Simulation summary

1. Ti2WMoC4 in R3m, (11-20) surface, 7.6 Å film: r2SCAN+rVV10+SOC work function 4.05 eV
2. SrAgCu2Sb2 in P-3m1, (10-10) surface, 11.4 Å film: WC work function 4.26 eV
3. hexagonal ordered V$_{2}$Ge$_{0.5}$Si$_{0.5}$N(11$\bar{2}$0) surface in P$\bar{6}$m2, 7.3 Å film: r2SCAN+D3(BJ)-ATM+SOC work function 4.16 eV
4. PtRuP, (110)-oriented film, about 8 Å thick, with Ni for the outermost Pt: vdW-DF-cx work function 4.82 eV
5. tetragonal Sc$_{3}$Y$_{4}$(100) surface in I4/mmm, 8.5 Å film: DFT (PBEsol) work function 3.12 eV
6. Ta5WRu4 in P4/mmm, (110) surface, 9.0 Å film: SOGGA work function 4.64 eV
7. rhombohedral Pt$_{4}$B(0001) surface in R$\bar{3}$m, 21.0 Å film: DFT (PBEsol) work function 5.60 eV
8. tetragonal Pd$_{7}$Mo(100) surface in I4/mmm, 3.9 Å film: r2SCAN+SOC work function 4.90 eV